Calculated properties

monoclinic Sc6As5Te (C2/m, No. 12); r2SCAN+rVV10; formation energy from the elements -1.59 eV atom⁻¹
monoclinic AgSn2As3 (Cc, No. 9); DFT (r2SCAN); formation energy from the elements -0.04 eV atom⁻¹